Simulation summary

r2SCAN predicts that the (100) surface of CaCu2As2 (P4/nmm) (8.2 Å film) has a calculated energy gap of 0.00 eV.
PBEsol gives the neutral Vac(S) defect in S1 Sb1 Sc2 (R3m, no. 160) (28-atom cell, chemical potentials of the pure elements) a defect formation energy of 4.68 eV.
B1WC predicts that the Si(Sb) defect in Ag2 Na4 P1 Sb1 (Amm2, no. 38) (1 of 4 replaced) has a calculated largest spacing between adjacent energy levels near the Fermi level of 0.274 eV, a calculated energy gap between occupied and unoccupied states of 0.000 eV, a total magnetic moment per cell of 0.988 μB and a largest atomic spin magnetic moment of 0.168 μB.
MACE-MPA-0 (machine-learned potential) gives Sr6SiGeO2 (Pmn21) a V/N of 25.7 Å3/atom.
r2SCAN gives the (10-10) facet of Co1 O6 Pt2 (P-31m, no. 162) (thickness t = 13.2 Å) a density of states N(E) averaged over approximately EF ± 0.2 eV of 0.435 states/eV per atom, a DOS spin polarization near EF of -66.65 % and a largest atomic spin magnetic moment of 2.890 μB.
HSE06 gives As substituting for Se in Mo2SeTe3 (P2/m) (1 in 4) (remark: doubtful: it includes the strain energy of another functional's geometry) a substitution energy of 1.38 eV.
HSE06 gives the (10-10) facet of Au3 Rh2 Y3 (P-62m, no. 189) (thickness t = 6.2 Å) a work function Φ of 3.45 eV.
r2SCAN+D3(BJ) predicts that In2 S1 Se2 (C2/m, no. 12) has an average interlayer distance d of 10.09 angstrom.
rVV10 gives an atomically thin sheet of Cu2 Mo1 Se4 (I-42m, no. 121) (2 layers thick) a cleavage energy Ecl of 0.43 J/m².
optB86b-vdW gives Mg1 Ni4 Sc1 (F-43m, no. 216) a density of states N(E) averaged over approximately EF ± 0.4 eV of 0.826 states/eV per atom.
r2SCAN predicts that Co1 Mo2 Ti3 (P4/mmm, no. 123) has a magnetic moment per atom of 0.03 μB/atom.
r2SCAN gives Sn substituting for Ga in Sc4Rh2PtGa (R-3m) (1 in 4) a density of states N(E) averaged over approximately EF ± 0.4 eV of 0.511 states/eV per atom.
HSE06 predicts that a neutral Nb vacancy (next to 4 Al, 6 Nb and 4 W) in Nb5W4Al (P4/mmm) (40-atom cell, from the pure elements) (remark: doubtful: it includes the strain energy of another functional's geometry) has a defect formation energy of 3.28 eV.
vdW-DF3-opt1 gives the (100) surface of LiZnPO4 (I-4) (4.7 Å film) an ionization energy of 7.74 eV.
PBEsol gives the (001) facet of Co1 Cu5 Ti6 (C2/m, no. 12) (thickness t = 18.9 Å) a nearest-neighbor distance averaged over all atoms of 2.503 angstrom, a separation of the film's two opposite outermost atomic planes of 16.80 angstrom and a minimum distance between any two atoms of 2.313 angstrom.
AM05 gives the (11-20) facet of Au2 Pd1 (R-3m, no. 166) (thickness t = 8.5 Å) (remark: doubtful: it includes the strain energy of another functional's geometry) a surface energy σ of 1.61 J/m².